Calculated properties

TcW₁₂Al₇O₄₈ [P1] was studied in HSE06, where its computed VBM–CBM gap equals 1.9 eV.